Computed values

At the r2SCAN+rVV10 level, NiTe3TlU [Cmcm] shows a largest spin moment within a sphere of 2.16 μB and a best other order less best altermagnet of -30 meV per magnetic atom.